Simulation summary

Calculations on gaseous Co(CO)(NO)(PF3) (name: carbonyl(nitrosyl)(trifluorophosphine)cobalt) with PBE0-D3(BJ)//ωB97X-D3(BJ) (remark: not checked against measurements) yield a vertical IP of 8.11 eV, an adiabatic IE of 7.53 eV, an EA (vertical) of 1.35 eV, an AEA of 1.93 eV and an anion vertical detachment energy of 2.40 eV. With rev-vdW-DF2, we obtain for the reaction ring-C6* → chain-C6* on Ru/Si-terminated CsCl-type RuSi(110) (chain-C6: a chain of bare carbon atoms, ring-C6: a ring of bare carbon atoms) (remark: this method missed its lab check; the surface itself rearranges) a forward barrier E_a,fwd, referenced to the adsorbed reactant of 1.55 eV. Calculations on COS adsorbed on hydroxylated monoclinic HfO2(-111), with 2.3 terminal OH and 2.3 bridging OH per nm² (coverage 0.76 per nm², intact) with r²SCAN+rVV10 (remark: at best metastable, as a reacted form is lower in r2SCAN+rVV10) yield a Q_Bader(adsorbate), net of -0.13 e and a vacuum energy level shift on adsorption of 0.42 eV. Calculations on an O atom (bonded to 1 In, 1 Ga and 2 Zn; 3.97 Å from the defect) at an O vacancy holding one H (charge -1; as H on metal; the missing O was bonded to 1 In, 1 Ga and 2 Zn; nearest metals Zn at 1.7 Å, Zn at 1.8 Å, Ga at 1.8 Å, In at 2.6 Å and Zn at 3.3 Å) in InGaZnO4 (amorphous, quench rate = 270 K/ps) with HSE06 on r²SCAN geometries (remark: such values missed their lab check; a learned potential made the glass; it may ionize in a larger cell; metals trap two of the electrons, and in HSE06 such forms are almost never as stable as charge +1) yield an electric quadrupole coupling constant C_Q of the O-17 nucleus of 3.09 MHz. Calculations on the reaction Mg-O-H* + Hf(NMe2)4 → Mg-O-Hf(NMe2)3* + HNMe2 (next cycle's ligand exchange; following O-H* + MgCp2 → O-Mg(C5H5)* + CpH and then O-Mg(C5H5)* + H2O → O-Mg(OH)* + CpH; the grafted Mg is bonded to two O and one OH of the surface) on α-cristobalite SiO2(101) with 4.9 single silanols per nm² (1.63 nm² cell) with HSE06-D3(BJ)//r²SCAN+rVV10 (remark: r2SCAN+rVV10 missed its lab check on barriers; a barrierless path may exist; a lower path may exist; the reference surface relaxed to a lower form) yield a saddle-point energy relative to the separated reactants of -1.19 eV, a backward barrier from the adsorbed products of 1.13 eV and an overall energy barrier including desorption (largest rise from any state to a later one) of 1.19 eV. With rev-vdW-DF2 on r²SCAN+rVV10 geometries, we obtain for single Zn atom on freestanding pristine monolayer 1T-HfSe2 (remark: the same calculation in r2SCAN+rVV10 missed its lab check) an E_ads at the most favorable site, referenced to the isolated atom, positive for binding of 0.16 eV. With GGA-PBEsol, we obtain for GaN (wurtzite, P6_3mc) ((0001) film strained biaxially by +3%, no domain walls) (remark: not checked against measurements) a substrate-clamped piezoelectric constant d33,f in the out-of-plane direction of 3.39 pm/V. With r²SCAN+rVV10 on r²SCAN geometries, we obtain for cleavage on the (311) plane of TiC (Fm-3m) (cut between atomic planes 0.65 Å apart, with C outermost on one side and Ti on the other, reconstructed in a cell of 5.30 × 6.12 Å at 107°) (remark: not checked against measurements; may depend on the slab's thickness; r2SCAN probably overstates the clean faces' magnetism) an ideal work of separation to form two relaxed surfaces in the most favorable configuration found with r2SCAN of 6.05 J/m^2. Calculations on a normally bonded Si-Si pair near the interface between SiO2 and the (001) face of Si0.5Ge0.5 constrained to the Si in-plane lattice parameter (1.6 Å into the Si0.5Ge0.5 from interface 1, total charge 0, reaction: Si-Si + H2 → Si-H + H-Si) with RPBE (remark: one path at one site in one model; not checked against measurements) yield an energy at the top of the minimum-energy path relative to the unreacted neutral site and isolated H2 of 2.53 eV and a final-state energy relative to the isolated neutral site and gas-phase H2 of 1.19 eV. Calculations on the gas-phase dissociative ionization e⁻ + Si(nPr)(OMe)3 → Si(OMe)3⁺ + nPr + 2 e⁻ with ωB97M-V//ωB97X-D3(BJ) (remark: not checked against measurements) yield a thermodynamic energy threshold E_thr at 0 K of 10.03 eV. Calculations on O substitution for N at the (11-21) TB in WC-type TaN (replacing N at the most compressed boundary site, coverage of one solute atom per 0.66 nm²) with r²SCAN (remark: not checked against measurements) yield a solute segregation energy, referenced to a substitutional site in bulk TaN (negative values favour segregation) of -0.01 eV. With B2GP-PLYP-D3(BJ)//ωB97X-D3(BJ), we obtain for the gas-phase dissociative ionization e⁻ + ZnMe2(PMe3) → ZnMe2⁺ + PMe3 + 2 e⁻ (remark: not checked against measurements) a thermodynamic energy threshold E_thr at 0 K of 9.22 eV.